DFT results

* NaCu3F8 in C2/m: r²SCAN main component Vzz of the EFG tensor at Na -0.84 ×10²¹ V/m², (Vxx − Vyy)/Vzz at the Na site 0.80, Na quadrupolar coupling constant CQ (absolute value) 2.10 MHz, highest NQR transition frequency for Na 1.16 MHz
* HfPd2Au in P4/mmm: r²SCAN main component Vzz of the EFG tensor at Au 22.6 ×10²¹ V/m², (Vxx − Vyy)/Vzz at the Au site 0.00, Au quadrupolar coupling constant CQ (absolute value) 298 MHz, highest NQR transition frequency for Au 149 MHz
* VCrPd4 in P4/mmm: r²SCAN main component Vzz of the EFG tensor at V -1.27 ×10²¹ V/m², (Vxx − Vyy)/Vzz at the V site 0.37, V quadrupolar coupling constant CQ (absolute value) 1.59 MHz, highest NQR transition frequency for V 0.337 MHz, main component Vzz of the EFG tensor at Cr -0.28 ×10²¹ V/m², (Vxx − Vyy)/Vzz at the Cr site 0.13
* Mg3Pt2Ag in Cmmm: r²SCAN main component Vzz of the EFG tensor at Pt -14.6 ×10²¹ V/m², (Vxx − Vyy)/Vzz at the Pt site 0.14
* MoPd5Au4 in P4/mmm: r²SCAN main component Vzz of the EFG tensor at Mo 2.20 ×10²¹ V/m², Mo quadrupolar coupling constant CQ (absolute value) 1.17 MHz
* SrAu2Zn2In in P-3m1: r²SCAN main component Vzz of the EFG tensor at Au 15.7 ×10²¹ V/m², (Vxx − Vyy)/Vzz at the Au site 0.00
* Sr6RhIr in Amm2: r²SCAN+rVV10 main component Vzz of the EFG tensor at Ir -5.11 ×10²¹ V/m², (Vxx − Vyy)/Vzz at the Ir site 0.48, Ir quadrupolar coupling constant CQ (absolute value) 101 MHz, highest NQR transition frequency for Ir 52.3 MHz
* Pd2PtCu in Cmcm: r²SCAN main component Vzz of the EFG tensor at Pt 3.54 ×10²¹ V/m², (Vxx − Vyy)/Vzz at the Pt site 0.18
* SrScTiPt2 in I-4m2: r²SCAN main component Vzz of the EFG tensor at Pt -25.3 ×10²¹ V/m², (Vxx − Vyy)/Vzz at the Pt site 0.58
* ordered PtIn0.5Ga0.5 in Pmmn: r²SCAN main component Vzz of the EFG tensor at Pt -35.3 ×10²¹ V/m², (Vxx − Vyy)/Vzz at the Pt site 0.06
* YbHg3 in P6_3/mmc: r²SCAN main component Vzz of the EFG tensor at Hg 10.3 ×10²¹ V/m², (Vxx − Vyy)/Vzz at the Hg site 0.25, Hg quadrupolar coupling constant CQ (absolute value) 96.6 MHz, highest NQR transition frequency for Hg 48.8 MHz
* KSrHgI5 in C2/c: r²SCAN+rVV10 main component Vzz of the EFG tensor at Hg -7.11 ×10²¹ V/m², (Vxx − Vyy)/Vzz at the Hg site 0.15, Hg quadrupolar coupling constant CQ (absolute value) 66.5 MHz, highest NQR transition frequency for Hg 33.4 MHz